nisbite (nickel diantimonide), (010) surface plane, 9.4 Å film / DFT (LDA) (remark: doubtful: it includes the strain energy of another functional's geometry) / E_surf 0.99 J/m^2
Ti2Ni2GeSi(100) (Pmn21), 5.6 Å film / DFT-PBE / mean distance to the closest neighbouring atom 2.399 Å / slab thickness d between the centres of the outermost atoms 4.298 Å / closest atom–atom distance 2.265 Å
TaNbO5 (Pmm2), neutral Nb-on-Ta antisite, 28-atom cell, from the pure elements / MACE-MPA-0 (machine-learned potential) / formation energy E_f 1.05 eV
GaAlSb2 (Cm) / DFT-PBE / atomic volume 23.9 Å³/atom
Li4Cd2SnGeS8 (Pm) / PET-OMAD-S (machine-learned potential) / G_VRH 15.71 GPa / polycrystalline Young's modulus (Hill) 41.60 GPa / max. Γ phonon freq. (computed cell) 403.7 cm^-1 / Poisson's ratio from the Hill-averaged bulk and shear moduli 0.324 / aggregate compressional wave velocity VP 4.238 km/s / speed of sound (shear waves, polycrystal) 2.161 km/s
InGa3As4 (Amm2), Hg_In, 1 in 4 / DFT-r2SCAN / unit-cell parameter a 4.058 Å / lattice constant b 8.179 Å / lattice constant c 11.62 Å / ⟨d⟩ from the doped site to its 4 NNs 2.581 Å / ΔV/V (per-atom volumes) -0.229 %
In2GaAlN4 (I-4) / PET-MAD-S 1.6 (machine-learned potential) / atomic volume 13.0 Å³/atom
CaAl2Si2(11-20) (P-3m1), 6.2 Å film / DFT (LDA) / D(E) averaged from about 0.2 eV below to about 0.2 eV above EF 0.282 states/eV per atom
Pt2Ni3 (C2/m) / DFT-PBEsol / ΔEf -0.07 eV/atom
Al4PAs3 (Pmm2), Ge_As (site 2 of 2), 1 in 12 / DFT-PBE / calculated largest gap near EF 1.065 eV / calculated energy gap between occupied and unoccupied states 0.000 eV
CaGaGeH (P3m1), Zn substituting for Ga, 1 in 9 / DFT-PBE (remark: doubtful) / substitutional energy 0.40 eV
Al2InGaTe3Se (Immm), (010) surface, 5.8 Å film / DFT-r2SCAN / mean distance to the closest neighbouring atom 2.790 Å / slab thickness d between the centres of the outermost atoms 3.564 Å / closest atom–atom distance 2.641 Å
TiCoSi(001) (Pnma), 3.4 Å film / DFT-r2SCAN / D(E) averaged from about 0.2 eV below to about 0.2 eV above EF 1.044 states/eV per atom
TiMo2RuN2(100) (Imm2), 8.3 Å film / r2SCAN+rVV10 / work function Φ 4.05 eV
Al5Sb3As2 (Imm2) / DFT-PBEsol / calculated band gap 0.88 eV
Sn2GeSeTe2 (P3m1) / DFT-r2SCAN / ΔEf -0.22 eV/atom
TaCo2Al (P4/mmm) / DFT-PBEsol / unit-cell parameter a 2.777 Å / lattice constant c 6.468 Å
KRbSn2O3 (R-3m) / DFT-PBEsol / bulk elastic modulus 28 GPa
Mg3Zn2O5 (I4/mmm), (110) surface, 4.3 Å film / DFT-PBE / E_surf 0.74 J/m^2
In2PSb (R-3m) / MACE-MPA-0 (machine-learned potential) / stiffness matrix element C44 34.89 GPa / Poisson's ratio from the Hill-averaged bulk and shear moduli 0.324 / aggregate compressional wave velocity VP 3.635 km/s / speed of sound (shear waves, polycrystal) 1.856 km/s / elastic-constant Debye temperature TD 211.9 K
2H-tungsten telluride (P63/mmc), freestanding sheet, 3 layers / vdW-DF-cx / valence band maximum below the vacuum level 4.79 eV
CoNi2Si6(11-20) (P-3m1), 3.8 Å film / DFT-PBE (remark: doubtful) / D(E) averaged from about 0.2 eV below to about 0.2 eV above EF 0.436 states/eV per atom
WC-type molybdenum phosphide(11-20), 9.6 Å film / DFT-PBEsol / work function Φ 4.63 eV
SrFe2As2 (Sr-122) (I4/mmm), (101) surface plane, 11.3 Å film / DFT-PBE (remark: doubtful) / mean distance to the closest neighbouring atom 2.485 Å / slab thickness d between the centres of the outermost atoms 10.49 Å / closest atom–atom distance 2.310 Å
Cd2SeS (P-4m2) / PET-MAD-S 1.6 (machine-learned potential) / elastic-constant Debye temperature TD 190.7 K
InAlSTe2, freestanding sheet / DFT-PBE / D(E) averaged from about 0.4 eV below to about 0.4 eV above EF 0.301 states/eV per atom
NiCu2Al4 (R3m), Ni_Al^{×} (site 2 of 4), 28-atom cell / DFT-r2SCAN / D(E) averaged from about 0.4 eV below to about 0.4 eV above EF 0.458 states/eV per atom
NbWSi4, (010) film, about 12 Å thick ({001} on the underlying tetragonal axes) / DFT-PBE / unit-cell parameter a 4.603 Å / lattice constant b 4.603 Å / mean distance to the closest neighbouring atom 2.576 Å / thickness t measured between outermost atomic centres 10.43 Å
1T-SnSe2 (P-3m1), sheet, 1 layer / PBE+D3(BJ) / valence band maximum below the vacuum level 5.96 eV
Ta3VZr4C4N4 (P3m1), Bi_Ta, 1 in 6 / DFT-PBEsol / D(E) averaged from about 0.4 eV below to about 0.4 eV above EF 0.532 states/eV per atom
Ti3Nb3Al2C4 (P-3m1) / DFT-PBEsol / unit-cell parameter a 3.083 Å / lattice constant c 18.66 Å
Sn8Se3S5 (Cm) / rev-vdW-DF2 / reciprocal of the direction-averaged inverse hole effective mass 0.336 m0 / SnS–SnSe mixing energy (Pnma endmembers as reference) 6.663 meV/atom